First-principles data

adsorbate-free Ir(111), surface Ir atom (bonded to 9 Ir, and to Sn of the adsorbate; 0.1 Å above the adsorbate-free surface's top heavy atom) beside reacted SnCl4 (split into Cl3Sn (on Ir) and Cl (on Ir)), adsorbed at an areal density of 0.98/nm² by r2SCAN+rVV10 (remark: other products may be lower) => shortest Ir-Ir bond distance 2.69 Å, maximum Ir–Ir bond length 2.78 Å, d(Ir–Sn_ads) 2.64 Å